Calculated properties

| formula | space group | functional | net magnetic moment μ [μB per atom] |
|---|---|---|---|
| Cr1 Se3 Si1 | R3̄ | r²SCAN+rVV10 | 0.00 |
| NaBaCoH6 | F-43m | r2SCAN | 0.00 |
| As1 H2 Rb1 | Amm2 | r²SCAN+rVV10 | 0.00 |
| rhombohedral BaCeO3 | R-3c | r2SCAN | 0.00 |